Simulation summary

According to r²SCAN, an O atom (bonded to 1 In and 2 Ga; 3.41 Å from the defect) at an O vacancy holding one H (charge +1; as H on metal; the missing O was bonded to 1 In, 1 Ga and 2 Zn; nearest metals Ga at 1.9 Å, Zn at 2.0 Å, In at 2.1 Å, Zn at 2.6 Å and Ga at 3.5 Å) in melt-quenched amorphous InGaZnO4 (quench rate 270 K/ps) (remark: not checked against measurements; a learned potential made the glass; without the cell's charged background, about 0.2 eV higher per unit of positive charge; with the core hole its sign may differ) has an initial-state O 1s binding-energy shift (relative to its element's mean in the defect-free film) of -0.31 eV and an initial-state O 1s binding-energy shift (relative to the same atom without the defect) of -0.23 eV.